Q: What does r2SCAN give for glassy Co₉P (remark: a learned potential made the glass; some cells are partly ordered)?
A: The vibrational specific heat (harmonic, T = 100 K) is 0.237 J/(g K), the vibrational specific heat (harmonic, T = 150 K) is 0.322 J/(g K), the vibrational specific heat (harmonic, T = 200 K) is 0.366 J/(g K), the vibrational specific heat (harmonic, T = 250 K) is 0.391 J/(g K), the vibrational specific heat (harmonic, T = 300 K) is 0.406 J/(g K) and the vibrational specific heat (harmonic, T = 400 K) is 0.422 J/(g K).

Task: estimate the r2SCAN+rVV10 result for Ta–Zr–O glass (21.4 at.% Ta, 8.3 at.% Zr and 70.2 at.% O) (remark: a learned potential made the glass).
Answer: vibrational specific heat (harmonic, T = 100 K) 0.137 J/(g K), vibrational specific heat (harmonic, T = 150 K) 0.203 J/(g K), vibrational specific heat (harmonic, T = 200 K) 0.254 J/(g K), vibrational specific heat (harmonic, T = 250 K) 0.292 J/(g K), vibrational specific heat (harmonic, T = 300 K) 0.321 J/(g K) and vibrational specific heat (harmonic, T = 400 K) 0.359 J/(g K)

Task: estimate the r2SCAN result for glassy FeBP (atomic ratio Fe:B:P = 65:16:19) (remark: a learned potential made the glass).
Answer: vibrational specific heat (harmonic, T = 500 K) 0.535 J/(g K) and vibrational specific heat (harmonic, T = 600 K) 0.545 J/(g K)

Q: What does r2SCAN give for glassy CoNbB (atomic ratio Co:Nb:B = 65:16:19) (remark: a learned potential made the glass)?
A: The vibrational specific heat (harmonic, T = 100 K) is 0.209 J/(g K), the vibrational specific heat (harmonic, T = 150 K) is 0.292 J/(g K), the vibrational specific heat (harmonic, T = 200 K) is 0.341 J/(g K), the vibrational specific heat (harmonic, T = 250 K) is 0.372 J/(g K), the vibrational specific heat (harmonic, T = 300 K) is 0.392 J/(g K) and the vibrational specific heat (harmonic, T = 400 K) is 0.415 J/(g K).